First-principles data

According to EAM (force field), L10 AuAg (P4/mmm) (-1.5% [100] uniaxial strain) (remark: without LO-TO splitting) has a highest-frequency Γ mode without LO–TO splitting of 156 1/cm.